formula & case & method & remark & result \\
\hline
hydroxylated α-Al2O3(0001), with 5.1 terminal OH and 5.1 bridging OH per nm² & band of the O-H stretch of OH bonded to three Al (7 modes per cell), 1.4 nm² cell & r²SCAN+rVV10 & not checked against measurements & IR band intensity per simulation cell (electric field along the surface normal) 160 km/mol \\
hydrogen-terminated germanium (100)-(2×1) with one hydrogen atom at each end of every dimer & band of the antisymmetric deformation of CH3 bonded to N (12 modes per cell) at the reacting site after the step Ge-H* + Hf(NMe2)4 → Ge-Hf(NMe2)3* + HNMe2, cell area 1.3 nm² & PBEsol & not checked against measurements; the product may have lower forms & IR band intensity per simulation cell (electric field along the surface normal) 24 km/mol \\
H-terminated Si(110) (apart from the reaction site) & band of the Si-H stretch of SiH bonded to three Si (3 modes per cell) at the reacting site after the step BH3(g) → BH2* + H* (at two bonded surface atoms (bare Si and bare Si)), cell area 1.3 nm² & PBEsol & not checked against measurements; the product may have lower forms; rough, from few k-points & in-plane infrared intensity Ix + Iy per cell 160 km/mol \\
fluorinated wurtzite ZnO(10-10), with 11.9 F per nm² & band of the antisymmetric Zn-F stretch of F bonded to three Zn (mixed with the skeletal bend at Zn bonded to four F and O; skeletal bend at Zn bonded to two F and two O; 12 modes per cell), cell area 1.3 nm² & PBEsol & not checked against measurements; less sure, as it couples to atoms that were held; rough, from few k-points & in-plane infrared intensity Ix + Iy per cell 1200 km/mol \\